The point defect $\mathrm{Ir_{Ta}}$ (3-fold site) in Ba$_5$Ta$_4$O$_{15}$ (space group No. 164) (sublattice concentration 1/4) was studied in DFT-LDA (remark: doubtful: it includes the strain energy of another functional's geometry), where its substitution energy equals 8.51 eV.
The point defect $\mathrm{Sn_{Nb}}$ in KNbO$_3$ (space group No. 38) (sublattice concentration 1/8) was studied in MACE-MPA-0 (machine-learned potential), where its substitution energy equals 4.87 eV.
Within r2SCAN meta-GGA, the point defect $\mathrm{Se_{Te}}$ (8-fold site) in Ni$_6$GeTe$_2$ (space group No. 107) (sublattice concentration 1/8) is found to have a substitution energy of -0.15 eV.
Within GGA-PBEsol, the point defect $\mathrm{N_{O}}$ in CaWO$_4$ (space group No. 141) (sublattice concentration 1/24) is found to have a substitution energy of 5.29 eV.
Within r2SCAN meta-GGA, the point defect $\mathrm{Sr_{Ca}}$ in CaPtAl (space group No. 129) (sublattice concentration 1/8) is found to have a substitution energy of 0.29 eV.
The point defect $\mathrm{Au_{Ge}}$ in chalcopyrite MgGeP$_2$ (sublattice concentration 1/8) was studied in TM (remark: doubtful: it includes the strain energy of another functional's geometry), where its substitution energy equals 2.74 eV.
The point defect $\mathrm{Si_{Ti}}$ (11-fold site) in Ti$_2$Sn (space group No. 194) (sublattice concentration 1/24) was studied in GGA-PBEsol, where its substitution energy equals 1.28 eV.
The point defect $\mathrm{Al_{Cd}}$ (site 1 of 5) in Cd$_5$ZnSe$_6$ (space group No. 1) (sublattice concentration 1/10) was studied in vdW-DF2 (remark: doubtful: it includes the strain energy of another functional's geometry), where its substitution energy equals -0.25 eV.
Hf substituting for V (next to 4 Ti and 4 V) in TiV2Ir (space group F-43m) (1 in 16) was studied in r2SCAN+rVV10, where its substitution energy equals 0.95 eV.
Nb substituting for W in B2 WMo (space group Pm-3m) (1 in 16) was studied in r2SCAN meta-GGA (remark: doubtful), where its substitution energy equals -0.53 eV.
Within vdW-DF2, the point defect $\mathrm{Ge_{In}}$ in LiCuIn$_2$Se$_4$ (space group No. 121) (sublattice concentration 1/8) (remark: doubtful: it includes the strain energy of another functional's geometry) is found to have a substitution energy of 1.04 eV.
Within GGA-PBEsol, the point defect $\mathrm{Cd_{Al}}$ (next to 1 C and 3 N) in Al$_6$C$_3$N$_2$ (space group No. 166) (sublattice concentration 1/18) is found to have a substitution energy of 3.00 eV.